First-principles data

We ran DFT (LDA) on tetragonal Tl2MgSiSe4 (No. 121) (+2% biaxial strain in the (001) plane, other dimensions held) and found that its energy relative to the unstrained cell is 4.405 meV/atom and its mean in-plane stress, positive in tension is 1.395 GPa.
We ran PBEsol+SOC on tetragonal CaSr2BN3 (No. 123) (remark: doubtful) and found that its hole mass (harmonic mean over directions) is 0.649 m_e.